- B2 MgTl (Pm-3m), neutral C interstitial, 32-atom cell, Tl-rich: PET-MAD-S 1.6 (machine-learned potential) defect formation enthalpy ΔH_f 2.24 eV
- ordered InP0.5As0.5 (R3m), neutral arsenic on the indium site (next to 4 As), pure-element reservoirs, 32-atom supercell: DFT-PBEsol defect formation enthalpy ΔH_f 1.57 eV